Calculated properties

formula  system  theory  remark  quadrupole coupling eQVzz/h of ⁹¹Zr [MHz]  net spin on the atom (in its Voronoi cell) [electrons]
monoclinic zirconium dioxide  Si-on-Zr substitution neighboring a Ti-on-Zr substitution (SiZr–TiZr), charge +1, spin 1/2, about C1 symmetry, nucleus: Zr with 7 O at 2.02 to 2.46 Å, 2.12 Å from the atom with the most spin  DD-PBE0 on HSE06 geometries  a lower, rearranged state exists  37.7  -0.014